Sr2Pd2Mn2Si3Ge (space group C2) was studied in optB86b-vdW, where its N(E) within ~0.4 eV of E_F equals 0.657 states/eV per atom, its spin polarisation near the Fermi level equals -1.35 % and its largest local spin magnetic moment μ_spin equals 2.768 μB. triclinic Hf3P4Sb2Sr3 (space group P-1) (at the lattice parameters of Ba3Hf3Sb2P4) was studied in PBEsol, where its N(E) within ~0.4 eV of E_F equals 0.238 states/eV per atom. Within PBEsol, Hg4SnGe3S4 (space group P3m1) is found to have a N(E) within ~0.4 eV of E_F of 0.158 states/eV per atom. Within PBEsol+SOC, titanium(III) nitride (TiN) is found to have a N(E) within ~0.4 eV of E_F of 0.413 states/eV per atom. Within LDA (VWN), cubic Ru4V3Zr (space group Im-3m) is found to have a N(E) within ~0.4 eV of E_F of 1.540 states/eV per atom, a spin polarisation near the Fermi level of 14.31 % and a largest local spin magnetic moment μ_spin of 0.317 μB. Within PBEsol, monoclinic AuLaPt2 (space group C2/m) is found to have a N(E) within ~0.4 eV of E_F of 0.359 states/eV per atom. cubic CuGeSb (space group P213) was studied in PBEsol+D3(BJ), where its N(E) within ~0.4 eV of E_F equals 0.430 states/eV per atom. Cd3Cu2ZnO6 (space group C2) was studied in PBEsol+SOC, where its N(E) within ~0.4 eV of E_F equals 0.507 states/eV per atom, its largest local spin magnetic moment μ_spin equals 0.489 μB and its magnitude of the largest atomic orbital magnetic moment equals 0.071 μB. Within HSE06, monoclinic GeHfSiZr3 (space group C2) is found to have a N(E) within ~0.4 eV of E_F of 0.396 states/eV per atom, a maximum zone-centre phonon frequency ω_max of the modelled cell of 326.4 cm⁻¹ and an energy relative to the composition-weighted average of Hf4GeSi and Zr4GeSi in their I422 forms of 0.424 meV atom⁻¹. orthorhombic CrMoV2 (space group Cmmm) was studied in LDA (VWN), where its N(E) within ~0.4 eV of E_F equals 0.866 states/eV per atom. Within rSCAN, triclinic O8W3Zr (space group P1) is found to have a N(E) within ~0.4 eV of E_F of 0.353 states/eV per atom. Within r2SCAN, BaCaSr4In2O2 (space group I4/mmm) is found to have a N(E) within ~0.4 eV of E_F of 0.604 states/eV per atom and a maximum zone-centre phonon frequency ω_max of the modelled cell of 302.7 cm⁻¹. Within LDA, W3Co (space group Pm-3n) is found to have a N(E) within ~0.4 eV of E_F of 1.241 states/eV per atom, a spin polarisation near the Fermi level of -1.16 % and a largest local spin magnetic moment μ_spin of 0.108 μB. Within r2SCAN, hexagonal Cu2LuNi3 (space group P6/mmm) is found to have a N(E) within ~0.4 eV of E_F of 0.786 states/eV per atom and a maximum zone-centre phonon frequency ω_max of the modelled cell of 347.1 cm⁻¹. monoclinic Al2In3SbTe6 (space group C2/m) was studied in HSE12s, where its N(E) within ~0.4 eV of E_F equals 0.192 states/eV per atom. Within HSEsol, orthorhombic AuCuMnPt (space group Pmmm) is found to have a N(E) within ~0.4 eV of E_F of 0.183 states/eV per atom and a largest local spin magnetic moment μ_spin of 4.412 μB. Fe2Pt2Al (space group C2/m) was studied in PBEsol+SOC, where its N(E) within ~0.4 eV of E_F equals 0.791 states/eV per atom, its largest local spin magnetic moment μ_spin equals 2.584 μB and its magnitude of the largest atomic orbital magnetic moment equals 0.041 μB. Within WC, monoclinic Hg2Pb4S3Se2Te (space group C2) (at the lattice parameters of Cd4Hg2Se2TeS3) is found to have a N(E) within ~0.4 eV of E_F of 0.252 states/eV per atom. orthorhombic PdPt3V2 (space group Pmm2) was studied in HSE12, where its N(E) within ~0.4 eV of E_F equals 0.467 states/eV per atom. Within LDA, tetragonal CrMo2Pt8W (space group I4/mmm) is found to have a N(E) within ~0.4 eV of E_F of 0.793 states/eV per atom, a spin polarisation near the Fermi level of 2.69 % and a largest local spin magnetic moment μ_spin of 0.808 μB. monoclinic CrIn2N3Y6 (space group C2/m) was studied in SOGGA, where its N(E) within ~0.4 eV of E_F equals 0.606 states/eV per atom, its spin polarisation near the Fermi level equals 8.88 % and its largest local spin magnetic moment μ_spin equals 3.762 μB. Within r2SCAN, Al5B2P2N5 (space group R3m) is found to have a N(E) within ~0.4 eV of E_F of 0.095 states/eV per atom. Within PBEsol, Au5InF8 (space group I-4) (on the lattice of Ag5InF8) is found to have a N(E) within ~0.4 eV of E_F of 0.414 states/eV per atom. Pt4Pd6LiAu (space group I4/mmm) was studied in PBEsol+SOC, where its N(E) within ~0.4 eV of E_F equals 1.188 states/eV per atom. orthorhombic GeMn2PrSi (space group Cmcm) was studied in PBEsol (remark: doubtful), where its N(E) within ~0.4 eV of E_F equals 1.667 states/eV per atom, its spin polarisation near the Fermi level equals 53.69 % and its largest local spin magnetic moment μ_spin equals 1.707 μB. triclinic Co3CrMo2Pt3Ta3 (space group P-1) was studied in PBEsol, where its N(E) within ~0.4 eV of E_F equals 0.810 states/eV per atom, its spin polarisation near the Fermi level equals 4.40 %, its VRH shear modulus G equals 134.2 GPa, its polycrystalline Young's modulus (Hill) equals 344.3 GPa, its maximum zone-centre phonon frequency ω_max of the modelled cell equals 269.8 cm⁻¹ and its largest local spin magnetic moment μ_spin equals 0.887 μB. rhombohedral As6Ga7N (space group R3m) (at the lattice parameters of Ga7NP6) was studied in r2SCAN+SOC, where its N(E) within ~0.4 eV of E_F equals 0.036 states/eV per atom. Within r2SCAN+D3(BJ), trigonal Re3S6Te2Ti (space group P3m1) is found to have a N(E) within ~0.4 eV of E_F of 0.606 states/eV per atom, a spin polarisation near the Fermi level of 13.33 % and a largest local spin magnetic moment μ_spin of 0.528 μB. Within LDA, orthorhombic Ca3Co6Lu2Y (space group Cmmm) is found to have a N(E) within ~0.4 eV of E_F of 1.548 states/eV per atom. CrHfAs2 (space group P-3m1) was studied in HSE06, where its N(E) within ~0.4 eV of E_F equals 0.331 states/eV per atom and its largest local spin magnetic moment μ_spin equals 3.393 μB. Co4Ni (space group I4/m) was studied in LDA, where its N(E) within ~0.4 eV of E_F equals 1.274 states/eV per atom, its spin polarisation near the Fermi level equals -51.44 % and its largest local spin magnetic moment μ_spin equals 1.569 μB. Within r2SCAN+D3(BJ), monoclinic HfSe4Sn (space group P2/m) is found to have a N(E) within ~0.4 eV of E_F of 0.208 states/eV per atom and an energy relative to the composition-weighted average of SnSe2 and HfSe2 in their P-3m1 forms of 56.27 meV atom⁻¹.